Computed values

With r2SCAN+rVV10, we obtain for TlAuUS3 (thallium gold uranium sulfide) (Cmcm) a net magnetic moment μ of 0.00 μB/atom.

With r²SCAN, we obtain for ScHf2NbN4 (scandium hafnium niobium nitride) (P2/m) a bulk modulus B_0 of 268 GPa.